Simulation summary

When Br8KSr2Y [P2/m] is calculated with r²SCAN+rVV10, the distance to the next valence band is 0.15 eV.
We ran r2SCAN on LaAg12 [I4/mmm] and found that its calculated band gap is 0.00 eV.
When Sc6Si2AsSe3 [C2/m] is calculated with r2SCAN, the colour CIELAB (L*) is 69, the colour CIELAB (a*) is 3, the colour CIELAB (b*) is 4 and the colour CIELAB (C*) is 6.
We ran r2SCAN on Ca2MgPd3As4 [P-4m2] and found that its mean Bader basin volume (Ca) is 14.3 Å³, its mean Bader basin volume (Mg) is 6.1 Å³, its mean Bader basin volume (Pd) is 21.6 Å³ and its mean Bader basin volume (As) is 24.1 Å³.